{"compound": "Y3BiO7", "space_group": "Cmcm", "method": "r²SCANh", "calculated band gap [eV]": 2.9}
{"compound": "Ba16AgCu15O24", "space_group": "Cm", "method": "r²SCANh", "calculated band gap [eV]": 3.1}
{"compound": "alpha-ZrNI", "space_group": "Pmmn", "system": "(001) surface", "method": "r²SCAN+D4", "surface energy [J/m²]": 0.1}
{"compound": "monoclinic yttrium oxide hydroxide", "method": "HSE06", "calculated band gap [eV]": 5.8}